- ordered Rb0.75K1.25O (space group Cm): r2SCAN meta-GGA density 3.09 g/cm³, cohesive energy 2.61 eV/atom
- monoclinic BVO (space group C2/c): DFT (PBE) density 7.07 g/cm³, energy above competing phases 200 meV/atom, cohesive energy 5.18 eV/atom; vs experiment: density 6.95 g/cm³ (clinobisvanite)
- Cs2AgBi (space group Cmcm): DFT (PBE) calculated band gap 0.7 eV
- La3Cu3Sb4 (space group I-43d): DFT (PBE) density 7.47 g/cm³, cohesive energy 4.24 eV/atom